First-principles data

compound	symmetry	functional	mean distance from Ba to its 9 nearest neighbours [Å]
barium ruthenium oxide (Ba<sub>2</sub>Ru<sub>3</sub>O<sub>10</sub>)	C2/m	r²SCAN	2.823